Simulation summary

rev-vdW-DF2 run on C2 adsorbed on Al-terminated D023-ZrAl₃(110) (remark: this method missed its lab check) finished: E_f (vs. CH₄(g), H₂(g)) = 3.69 eV
HSE06 ΔSCF on r²SCAN+rVV10 geometries run on hydroxylated α-Al₂O₃(0001) surface with 15.3 bridging OH groups per nm², Al atom (bonded to 4 Cl) of intact adsorbed Al2Cl6, θ = 0.73 nm⁻² (remark: its lab check passed, but had no case like this; partly dissociated, with a bond stretched by over 18%; its calibration, in a metal, may not carry over) finished: binding energy Eb of the aluminum 2p3/2 level with respect to the vacuum level of the surface without adsorbates (calibrated to one measured line) = 78.67 eV
r²SCAN run on single interstitial Ge atom in a-Ti₄₂Si₈N₅₀, optimized from starting points in the largest free-volume pockets, avg. over sites (remark: this method missed its lab check; a learned potential made the glass; the glass settled further at some sites; other atoms move most in some hops; single hops understate the barrier to diffusion) finished: migration barrier of the lowest-energy single hop, relative to its starting site = 1.81 eV
HSE06 + one-dimensional multiphonon theory run on bixbyite diindium trioxide, vacancy–gallium defect pair (V_In–Ga_In), on In bonded to 6 O at 2.19 Å on average and In bonded to 6 O at 2.19 Å on average, magnetization 3 μB per cell at charge +2 and 2 μB per cell at charge +1 (remark: the same atoms are lower as another defect; the carrier changes its orbital on the way; from an extrapolated curve; other routes probably dominate; such values missed their lab check badly, and real capture can be far faster) finished: direct multiphonon electron capture cross-section at 300 K, charge state +2 = 7.3e-17 cm², direct multiphonon electron capture cross-section at 150 K, charge state +2 = 2.2e-17 cm², direct multiphonon electron capture cross-section at 450 K, charge state +2 = 1.7e-16 cm², direct multiphonon rate coefficient for electron capture at T = 300 K into the defect with initial charge q = +2 = 1.8e-09 cm³/s, Eσ for electron capture near 300 K, initial charge state q = +2 = 0.06 eV